At the r2SCAN+rVV10 level, the reaction Si-O + H2 → Si-H + H-O of one molecule with one Si-O bond in carbon-bridged OSG (SiCOH) with bridging CH2:O = 1:3 (model Si32C16O48H32) (saddle-point geometry for one typical bond, originally r(Si–O) = 1.63 Å, θ(Si–O–Si) = 128°, CN(attacked Si) = 4 O, CN(leaving O) = 2 Si) (remark: the glass is a bond-switching model) shows a Bader charge on the attacked Si atom of 3.21 e, a Bader charge on the leaving O atom of -1.53 e, a Bader charge q of the attacking H from the incoming molecule of -0.52 e and a net atomic charge of the transferred H from Bader analysis of 0.46 e.
According to r2SCAN+rVV10, the reaction Si-C + HF → Si-F + H-C of one molecule with one Si-C bond in amorphous silicon oxycarbide with 9% C and no H (modelled as Si42C10O64) (at one 2.05 Å bond picked for a low transition state, with the attacked Si bonded to 2 O and 2 C, and the leaving C to 4 Si at angles of 100°, 101° and 113° to the bond, with the molecule beside it, before it reacts) (remark: the glass is a bond-switching model) has a Bader charge on the attacked Si atom of 2.95 e, a Bader charge on the leaving C atom of -2.66 e, a net atomic charge of the molecule's F from Bader analysis of -0.78 e and a net atomic charge of the transferred H from Bader analysis of 0.75 e.
At the r2SCAN+rVV10 level, the reaction Si-O + HF → Si-F + H-O of one molecule with one Si-O bond in a-SiOCN (11 at.% H, Si40O40N18C10H14 supercell) (at one 1.65 Å bond picked for a low transition state, with the attacked Si bonded to 1 O, 2 N and 1 C, and the leaving O to 2 Si at an angle of 121° to the bond, in the product) (remark: the glass is a bond-switching model) shows a Bader charge on the attacked Si atom of 3.04 e, a Bader charge on the leaving O atom of -1.46 e, a net atomic charge of the molecule's F from Bader analysis of -0.86 e and a net atomic charge of the transferred H from Bader analysis of 0.67 e.
According to r2SCAN+rVV10, the reaction Si-CH3 + HCl → Si-Cl + CH4 of one molecule with one Si-CH3 bond in porous organosilicate glass (SiCOH) with two methyl groups to three Si (modelled as Si27C18O45H54) (at one 1.84 Å bond picked for a low product, with the attacked Si bonded to 3 O and 1 C, and the leaving C to 3 H and 1 Si at angles of 110°, 111° and 111° to the bond, at the transition state) (remark: the glass is a bond-switching model) has a Bader charge on the attacked Si atom of 3.17 e, a Bader charge on the leaving C atom of -0.44 e, a net atomic charge of the molecule's Cl from Bader analysis of -0.71 e and a net atomic charge of the transferred H from Bader analysis of 0.08 e.
According to r2SCAN+rVV10, the reaction Si-N + H2O → Si-OH + H-N of one molecule with one Si-N bond in silicon-rich hydrogenated amorphous silicon nitride (SiN:H) with 13% H (modelled as Si52N56H16) (at one 1.75 Å bond picked for a low transition state, with the attacked Si bonded to 3 N and 1 Si, and the leaving N to 1 H and 2 Si at angles of 109° and 123° to the bond, at the transition state) (remark: the glass is a bond-switching model; the attacked bond doesn't fully break) has a Bader charge on the attacked Si atom of 2.69 e, a Bader charge on the leaving N atom of -1.86 e, a net atomic charge of the molecule's O from Bader analysis of -1.35 e and a net atomic charge of the transferred H from Bader analysis of 0.59 e.
At the r2SCAN+rVV10 level, the reaction Si-O + H2 → Si-H + H-O of one molecule with one Si-O bond in methylated silica glass (SiCOH) with equal numbers of methyl groups and Si atoms (simulation cell Si22C22O33H66) (post-reaction configuration for one bond chosen for a low-lying saddle point, originally 1.63 Å long, with target Si attached to 3 O and 1 C and departing O to 2 Si at 132° relative to the bond) (remark: the glass is a bond-switching model) shows a Bader charge on the attacked Si atom of 3.01 e, a Bader charge on the leaving O atom of -1.47 e, a Bader charge q of the attacking H from the incoming molecule of -0.66 e and a net atomic charge of the transferred H from Bader analysis of 0.65 e.
At the r2SCAN+rVV10 level, the reaction Si-H + HBr → Si-Br + H2 of one molecule with one Si-H bond in Si44N62H26 supercell representing amorphous SiN:H with 20 at% H (at one 1.48 Å bond picked as typical, with the attacked Si bonded to 2 H and 2 N, and the leaving H to 1 Si, at the transition state) (remark: the glass is a bond-switching model; other bonds change too) shows a Bader charge on the attacked Si atom of 2.88 e, a Bader charge on the leaving H atom of -0.34 e, a net atomic charge of the molecule's Br from Bader analysis of -0.57 e and a net atomic charge of the transferred H from Bader analysis of 0.20 e.
At the r2SCAN+rVV10 level, the reaction Si-H + HBr → Si-Br + H2 of one molecule with one Si-H bond in amorphous hydrogenated silicon carbonitride (a-SiCN:H) containing 39 at.% hydrogen (Si36N22C28H54 model) (at one 1.49 Å bond picked for a low product, with the attacked Si bonded to 1 H and 3 N, and the leaving H to 1 Si, with the molecule beside it, before it reacts) (remark: the glass is a bond-switching model) shows a Bader charge on the attacked Si atom of 2.98 e, a Bader charge on the leaving H atom of -0.62 e, a net atomic charge of the molecule's Br from Bader analysis of -0.30 e and a net atomic charge of the transferred H from Bader analysis of 0.23 e.
At the r2SCAN+rVV10 level, the reaction Si-N + HF → Si-F + H-N of one molecule with one Si-N bond in Hf2Si2O5N2 in non-crystalline form (at one 1.7 Å bond picked as typical, with the attacked Si bonded to 2 O and 2 N, and the leaving N to 3 Si at angles of 122° and 123° to the bond, before the molecule comes) (remark: a learned potential made the glass) shows a Bader charge on the attacked Si atom of 3.18 e and a Bader charge on the leaving N atom of -2.33 e.
At the r2SCAN+rVV10 level, the reaction Si-O + HF → Si-F + H-O of one molecule with one Si-O bond in amorphous MgSiO3 (at one 1.59 Å bond picked for a low transition state, with the attacked Si bonded to 4 O, and the leaving O to 1 Si and 2 Mg at angles of 90° and 135° to the bond, before the molecule comes) (remark: a learned potential made the glass) shows a Bader charge on the attacked Si atom of 3.21 e and a Bader charge on the leaving O atom of -1.63 e.
At the r2SCAN+rVV10 level, the reaction Si-H + HF → Si-F + H2 of one molecule with one Si-H bond in hydrogenated amorphous silicon, with 10% H (modelled as H12Si108) (at one 1.49 Å bond picked as typical, with the attacked Si bonded to 2 H and 2 Si, and the leaving H to 1 Si, in the product) (remark: a learned potential made the glass) shows a Bader charge on the attacked Si atom of 1.34 e and a net atomic charge of the molecule's F from Bader analysis of -0.88 e.
At the r2SCAN+rVV10 level, the reaction Si-N + H2O → Si-OH + H-N of one molecule with one Si-N bond in Si2N2O in non-crystalline form (at one 1.87 Å bond picked for a low product, with the attacked Si bonded to 1 O and 3 N, and the leaving N to 3 Si at angles of 89° and 153° to the bond, with the molecule beside it, before it reacts) (remark: a learned potential made the glass) shows a Bader charge on the attacked Si atom of 3.10 e, a Bader charge on the leaving N atom of -2.27 e, a net atomic charge of the molecule's O from Bader analysis of -1.27 e and a net atomic charge of the transferred H from Bader analysis of 0.64 e.
At the r2SCAN+rVV10 level, the reaction Si-C + HF → Si-F + H-C of one molecule with one Si-C bond in hydrogenated amorphous silicon-carbon alloy (a-SiC:H) with 42 at.% H (model composition Si40C44H60) (at one 1.92 Å bond picked as typical, with the attacked Si bonded to 4 C, and the leaving C to 2 H and 2 Si at angles of 103°, 109° and 120° to the bond, in the product) (remark: the glass is a bond-switching model) shows a Bader charge on the attacked Si atom of 2.85 e, a Bader charge on the leaving C atom of -0.62 e, a net atomic charge of the molecule's F from Bader analysis of -0.88 e and a net atomic charge of the transferred H from Bader analysis of -0.02 e.
According to r2SCAN+rVV10, the reaction Si-O + HCl → Si-Cl + H-O of one molecule with one Si-O bond in SiO2 in non-crystalline form (at one 1.63 Å bond picked for a low product, with the attacked Si bonded to 4 O, and the leaving O to 2 Si at an angle of 143° to the bond, before the molecule comes) (remark: a learned potential made the glass) has a Bader charge on the attacked Si atom of 3.27 e and a Bader charge on the leaving O atom of -1.62 e.
At the r2SCAN+rVV10 level, the reaction Si-O + H2O → Si-OH + H-O of one molecule with one Si-O bond in Si36O75H6 model of amorphous SiO2 with a 1:6 OH-to-Si ratio (transition state for one 1.64 Å Si–O bond chosen for a low TS energy, attacked Si bonded to 4 O, leaving O bonded to 2 Si with a bond angle of 120°) (remark: the glass is a bond-switching model) shows a Bader charge on the attacked Si atom of 3.27 e, a Bader charge on the leaving O atom of -1.56 e, a net atomic charge of the molecule's O from Bader analysis of -1.44 e and a net atomic charge of the transferred H from Bader analysis of 0.68 e.
According to r2SCAN+rVV10, the reaction Si-H + NH3 → Si-NH2 + H2 of one molecule with one Si-H bond in amorphous hydrogenated silicon carbonitride (a-SiCN:H) containing 21 at.% hydrogen (Si46N32C26H28 model) (at one 1.49 Å bond picked for a low transition state, with the attacked Si bonded to 1 H and 3 N, and the leaving H to 1 Si, in the product) (remark: the glass is a bond-switching model) has a Bader charge on the attacked Si atom of 3.09 e and a net atomic charge of the molecule's N from Bader analysis of -1.64 e.